With RPBE//rev-vdW-DF2, we obtain for Mo(321) slab with a CH adsorbate layer (simulation cell of 1.11 nm² in the surface plane) an average formation energy per adsorbate at a coverage of 0.9 nm⁻², relative to gas-phase CH4 and H2 of 0.86 eV, an average formation energy per adsorbate at a coverage of 3.6 nm⁻², relative to gas-phase CH4 and H2 of 0.78 eV, an average formation energy per adsorbate at a coverage of 5.4 nm⁻², relative to gas-phase CH4 and H2 of 0.75 eV and an average formation energy per adsorbate at a coverage of 7.2 nm⁻², relative to gas-phase CH4 and H2 of 0.83 eV. With RPBE//rev-vdW-DF2, we obtain for Ru(0001) slab with a CHC adsorbate layer (simulation cell of 1.02 nm² in the surface plane) an average formation energy per adsorbate at a coverage of 7.9 nm⁻², relative to gas-phase CH4 and H2 of 3.41 eV.